First-principles data

GGA-PBEsol predicts that a neutral Ga-on-In antisite in InGa2AlP4 (space group P-4m2) (32-atom cell) has a mean outward shift of the defect site's first shell of neighbours of -0.135 Å and a largest shift of a host atom of 0.136 Å.
GGA-PBE predicts that CaC2-II (010) (8.2 Å film) (remark: doubtful: it includes the strain energy of another functional's geometry) has a surface energy of 0.8 J/m².
GGA-PBEsol predicts that a neutral vacancy on the cobalt sublattice in A15 CoV3 (32-atom cell) has a density of states within about 0.4 eV of the Fermi level of 1.091 states/eV per atom.
GGA-PBEsol gives trigonal WHfCN (11-20) (space group #156) (7.4 Å film) a density of states within about 0.2 eV of the Fermi level of 0.540 states/eV per atom.
r2SCAN meta-GGA gives the (10-11) surface of Cu2Al3 (space group R-3m) (4.9 Å film) (remark: doubtful) a density of states within about 0.2 eV of the Fermi level of 0.266 states/eV per atom.
GGA-PBE gives L12 PdNi3 (111) (space group #221) (4.2 Å film) a surface energy of 1.7 J/m².
GGA-PBEsol predicts that the (0001) surface of Re2Cr (space group P-3m1) (6.6 Å film) (remark: doubtful: it includes the strain energy of another functional's geometry) has a surface energy of 2.6 J/m².
GGA-PBE predicts that monoclinic TiGe2O6 (001) (space group #5) (17.6 Å film) has a mean distance to the nearest neighbour of 1.766 Å, a distance between the film's outermost nuclei of 14.87 Å and a shortest distance between two atoms of 1.753 Å.
HSE06+D3(BJ) predicts that a (001) slab of SnO2 (about 8 Å thick) has an electron affinity of 6.3 eV.
GGA-PBEsol predicts that a neutral vacancy on the palladium sublattice in monoclinic PdPt3Si4 (space group #6) (32-atom cell) has a mean outward shift of the defect site's first shell of neighbours of -0.100 Å and a largest shift of a host atom of 0.229 Å.
GGA-PBE gives NbSe4 (space group P4/mcc) a density of 5.843 g/cm³, a mean distance to the nearest neighbour of 2.593 Å, a lattice constant a of 5.988 Å, a lattice constant c of 6.480 Å and a mean distance from Nb to its 8 nearest neighbours of 2.695 Å.
r2SCAN meta-GGA predicts that tetragonal BiMgLi2 (space group #123) (remark: doubtful: the cell and its end members may not have kept one structure) has an energy of mixing from LiBi and LiMg in the P4/mmm structure of -162.0 meV/atom.
r2SCAN meta-GGA gives the (11-20) surface of InGaMgO4 (space group R3m) (8.4 Å film) a computed smallest direct gap of 2.336 eV.
GGA-PBE gives trigonal SnGa2Pt9 (space group #164) (remark: doubtful: it includes the strain energy of another functional's geometry) a formation energy of -0.4 eV per atom.
DFT-LDA gives monoclinic ordered GeS0.5Se0.5 (space group #11) (remark: doubtful: it includes the strain energy of another functional's geometry) a formation energy of -0.3 eV per atom.
DFT-LDA predicts that bismuth at the tin position in trigonal SnSi2CGe2 (space group #156) (1 in 4) (remark: doubtful: the moment doesn't fit the electron count, so bands are partly filled on this k-mesh) has a net spin moment of the cell of 0.578 μB and a largest spin moment on one atom of 0.063 μB.